Within HSE06//r2SCAN+rVV10, the removal of one surface atom as SiBr(g) on (2×1)-reconstructed Si(100) with one H on every dimer atom after H→Br exchange of 6.8 per nm² (lateral cell area of 1.18 nm²) (remark: not checked against measurements; an upper bound) is found to have a removal energy (at the easiest site found, with any ligands taken from the surface) of 5.89 eV.